{"compound": "Fr2AuBr7", "space_group": "I4/mmm", "system": "197Au Mössbauer spectrum", "method": "r2SCAN+rVV10", "quadrupole splitting ΔE_Q of Au [mm/s]": 0.52, "V_zz at the Au nucleus [×10²¹ V/m²]": 4.87, "η_Q(Au)": 0.00}
{"compound": "barium hexafluorohafnate (BaHfF6)", "space_group": "Cmme, orthorhombic", "system": "lanthanum-on-barium substitution (La_Ba), in the growth that favours it most", "method": "r2SCAN with HSE06 band edges", "remark": "further charges may be stable", "formation energy E_f of the defect with charge +1 for a Fermi level at the top of the valence band [eV]": -6.18}